Calculated properties

## Ti4Co5Ni (space group P4/mmm)
r²SCAN results
unscreened free-carrier plasma energy ħω_p: 2.65 eV
minimum principal-axis bare plasma energy ħω_p,min: 1.79 eV
lowest plasmon energy: 15.37 eV
solar absorptance at zero transmittance: 46 %
daylight transmittance of a 10 nm film: 17 %
spectral width of the hyperbolic regime: 0.00 eV